HfSSe5Sn2, 2D sheet, uniaxial strain εxx = +0.5%, x ∥ shortest lattice vector by DFT (PBE) -> E(ε) − E(0) 0.189 meV/atom, 2D uniaxial stress σ (positive in tension) 0.304 N/m
tin monoxide, 2D sheet, in-plane εxx = εyy = +0.5% by DFT-LDA -> E(ε) − E(0) 0.144 meV/atom, avg. in-plane σ2D (tension > 0) 0.249 N/m
demicheleite-(I) (bismuth sulfoiodide) (space group Pnma), uniaxial ε_[010] = +3%, ε⊥ = 0 by PBE+D3(BJ) -> E(ε) − E(0) 4.731 meV/atom, uniaxial stress (+ tensile, − compressive) 1.647 GPa
MoS2Te2W (space group P-6m2), shear strain of +1.5% between the [11-20] and [0001] directions by PBE+D3(BJ) -> E(ε) − E(0) 0.368 meV/atom, shear stress component 0.384 GPa
Cd2HgTe3 (space group C222), +2% biaxial strain in the (001) plane by DFT (PBE) -> E(ε) − E(0) 2.863 meV/atom, avg. in-plane stress (+ = tension) 0.667 GPa
AlGaIn2O6 (space group Cm), shear strain of +4.5% between the [001] and [010] directions by DFT (PBEsol) -> E(ε) − E(0) 2.432 meV/atom, shear stress component 1.489 GPa
wurtzite indium arsenide (space group P63mc), (11-20) in-plane biaxial strain of +1.2% by DFT-LDA -> E(ε) − E(0) 2.522 meV/atom, avg. in-plane stress (+ = tension) 1.285 GPa
Bi2Se2Te, 2D sheet, in-plane εxx = εyy = +1.5% by DFT (PBE) -> E(ε) − E(0) 2.837 meV/atom, avg. in-plane σ2D (tension > 0) 1.060 N/m
GaIn3SSe3 (space group P3m1), (0001) in-plane biaxial strain of +1.5% by PBE+D3(BJ) -> E(ε) − E(0) 2.904 meV/atom, avg. in-plane stress (+ = tension) 1.244 GPa
rhombohedral aluminum carbide, (0001) in-plane biaxial strain of +1.5% by PET-MAD-S 1.6+D3(BJ) (machine-learned potential) -> E(ε) − E(0) 6.320 meV/atom, avg. in-plane stress (+ = tension) 5.767 GPa
tetragonal LaVO4 (space group I41/amd), +2% biaxial strain in the (100) plane by DFT-LDA -> E(ε) − E(0) 10.89 meV/atom, avg. in-plane stress (+ = tension) 5.697 GPa
Ga4S3Se, 2D sheet, uniaxially strained in-plane by +1.6%, normal to a shortest lattice vector by DFT (PBEsol) -> E(ε) − E(0) 1.500 meV/atom, 2D uniaxial stress σ (positive in tension) 1.179 N/m